Calculated properties

According to r2SCAN, ErRhSn (space group P-62m, no. 189) (remark: 4f moments left out) has a net spin moment of 0.00 μ_B/atom.
At the r2SCAN+rVV10 level, La9Sb5O5 (space group P4/n, no. 85) shows a net spin moment of 0.00 μ_B/atom.